Computed values

ordered Ga₀.₅Al₀.₅Sb (space group R3̄m)
functional: revPBE
density of states N(E) averaged over approximately E_F ± 0.2 eV: 0.530 states/eV per atom
average electron speed at the Fermi level: 8.889 10⁵ m/s

yttrium mononitride (space group Fm3̄m), using the ScN cell parameters
functional: PBE
remark: doubtful
density of states N(E) averaged over approximately E_F ± 0.2 eV: 0.041 states/eV per atom

elemental silver
functional: PBEsol
remark: doubtful
density of states N(E) averaged over approximately E_F ± 0.2 eV: 0.263 states/eV per atom

rock-salt scandium phosphide (space group Fm3̄m)
functional: PBEsol
density of states N(E) averaged over approximately E_F ± 0.2 eV: 0.133 states/eV per atom
G_H: 65.90 GPa
modulus of elasticity (Hill average): 163.3 GPa
C11: 241.2 GPa
C12: 35.89 GPa
C44: 48.60 GPa

Ge₂SiC (space group P4̄m2), uniaxial strain ∥ [001]: -2%
functional: r2SCAN
density of states N(E) averaged over approximately E_F ± 0.2 eV: 0.038 states/eV per atom
energy relative to the unstrained structure: 3.858 meV/atom
uniaxial stress σ (positive in tension): -3.651 GPa

TiW₂CN₂ (space group P6̄m2)
functional: PBEsol
density of states N(E) averaged over approximately E_F ± 0.2 eV: 0.247 states/eV per atom
G_H: 269.1 GPa
modulus of elasticity (Hill average): 648.1 GPa
C11: 712.3 GPa
C12: 204.3 GPa
C13: 147.4 GPa

rock-salt tin antimonide
functional: r2SCAN
density of states N(E) averaged over approximately E_F ± 0.2 eV: 0.385 states/eV per atom
average electron speed at the Fermi level: 14.46 10⁵ m/s
G_H: 30.56 GPa
modulus of elasticity (Hill average): 77.86 GPa
C11: 131.7 GPa
C12: 20.25 GPa

ZrTaCN (space group P4/mmm)
functional: PBEsol
density of states N(E) averaged over approximately E_F ± 0.2 eV: 0.316 states/eV per atom
average electron speed at the Fermi level: 8.907 10⁵ m/s
G_H: 193.7 GPa
modulus of elasticity (Hill average): 477.3 GPa
C11: 504.7 GPa
C12: 250.4 GPa

BaAu₅ (space group P6/mmm)
functional: r2SCAN
density of states N(E) averaged over approximately E_F ± 0.2 eV: 0.466 states/eV per atom

δ-TiH2 (space group Fm-3m)
functional: PBEsol
density of states N(E) averaged over approximately E_F ± 0.2 eV: 0.564 states/eV per atom
average electron speed at the Fermi level: 1.943 10⁵ m/s

TiMo (space group Cmmm)
functional: PBE
density of states N(E) averaged over approximately E_F ± 0.2 eV: 1.228 states/eV per atom
average electron speed at the Fermi level: 4.355 10⁵ m/s

TaWCu₂ (space group Fm3̄m)
functional: LDA
density of states N(E) averaged over approximately E_F ± 0.2 eV: 1.130 states/eV per atom
average electron speed at the Fermi level: 2.930 10⁵ m/s